Within r2SCAN+rVV10 shifted to the HSE06 gap, RbCaI3 [Cmcm] is found to have an onset of direct absorption at 1 per μm of 5.01 eV, a theoretical onset above band gap of 0.37 eV, an onset of direct absorption at 10 per μm of 5.68 eV, a direct absorption at 589 nm of 0.00 per μm and an efficiency of an ideal solar cell 0.5 μm thick by direct absorption of 0.0 %.
Within r2SCAN+rVV10 shifted to the HSE06 gap, CsCaSmCl6 [P-31c] (remark: 4f levels left out) is found to have an onset of direct absorption at 1 per μm of 6.83 eV, a theoretical onset above band gap of 0.03 eV, an onset of direct absorption at 10 per μm of 6.90 eV, a direct absorption at 589 nm of 0.00 per μm and an efficiency of an ideal solar cell 0.5 μm thick by direct absorption of 0.0 %.
xonotlite (Ca6Si6O17(OH)2) [P-1] was studied in r2SCAN shifted to the HSE06 gap, where its onset of direct absorption at 1 per μm equals 6.78 eV, its theoretical onset above band gap equals 0.53 eV, its onset of direct absorption at 10 per μm equals 8.19 eV, its direct absorption at 589 nm equals 0.00 per μm and its efficiency of an ideal solar cell 0.5 μm thick by direct absorption equals 0.0 %.
Li5S2Cl [P21/c] was studied in r2SCAN shifted to the HSE06 gap, where its onset of direct absorption at 1 per μm equals 5.17 eV, its theoretical onset above band gap equals 0.41 eV, its onset of direct absorption at 10 per μm equals 5.78 eV, its direct absorption at 589 nm equals 0.00 per μm and its efficiency of an ideal solar cell 0.5 μm thick by direct absorption equals 0.0 %.
TlCaScCl6 [P-31c] was studied in r2SCAN+rVV10 shifted to the HSE06 gap, where its onset of direct absorption at 1 per μm equals 4.73 eV, its theoretical onset above band gap equals 0.28 eV, its onset of direct absorption at 10 per μm equals 4.90 eV, its direct absorption at 589 nm equals 0.00 per μm and its efficiency of an ideal solar cell 0.5 μm thick by direct absorption equals 0.0 %.
NaLi3FeH6 [R-3m] was studied in r2SCAN shifted to the HSE06 gap, where its onset of direct absorption at 1 per μm equals 4.06 eV, its theoretical onset above band gap equals 0.37 eV, its onset of direct absorption at 10 per μm equals 5.19 eV, its direct absorption at 589 nm equals 0.00 per μm and its efficiency of an ideal solar cell 0.5 μm thick by direct absorption equals 0.0 %.
Within r2SCAN+U shifted to the HSE06 gap, CaCdCoF6 [P-31c] is found to have an onset of direct absorption at 1 per μm of 5.74 eV, a theoretical onset above band gap of 1.35 eV, an onset of direct absorption at 10 per μm of 7.20 eV, a direct absorption at 589 nm of 0.00 per μm and an efficiency of an ideal solar cell 0.5 μm thick by direct absorption of 0.0 %.
Within r2SCAN shifted to the HSE06 gap, PbV2O6 [Pnma] is found to have an onset of direct absorption at 1 per μm of 3.50 eV, a theoretical onset above band gap of 0.13 eV, an onset of direct absorption at 10 per μm of 3.60 eV, a direct absorption at 589 nm of 0.00 per μm and an efficiency of an ideal solar cell 0.5 μm thick by direct absorption of 1.3 %.